Calculated properties

| Formula | Space group | Functional | Result |
|---|---|---|---|
| BaSrZn2In2 | Cm | PET-OMAD-S (machine-learned potential) | volume per atom 26.9 A^3/atom |
| chromium germanide Cr7Ge | Pm-3 | PBEsol | volume per atom 11.5 A^3/atom |
| AlB3N3P | R3m | MACE-MPA-0 (machine-learned potential) | elastic stiffness constant C44 94.36 GPa; Poisson's ratio (Hill) 0.299; polycrystalline longitudinal sound velocity 10.84 km s⁻¹; speed of sound (shear waves, polycrystal) 5.803 km s⁻¹; Debye temperature (elastic) 945.6 K |
| scandium cadmium silicide Sc2CdSi2 | P4/mbm | HSE06 | volume per atom 18.5 A^3/atom |